Computed values

r²SCAN run on rhombohedral perovskite LaAlO3, H_i-Sr_La complex, lowest formation energy configuration for each q (remark: rough, as the host's stress is far from linear; the pair may not be bound; depends on the cell's size; not checked against measurements) finished: pressure coefficient of the transition level's height above the valence band (0/-2) = 11 meV/GPa, pressure coefficient of the transition level's depth below the conduction band (0/-2) = -17 meV/GPa